According to r²SCAN+rVV10, hafnium germanate (001) with a titanium nitride (100) overlayer has a shortest distance across of 1.94 Å and an interface dipole of -0.863 eV.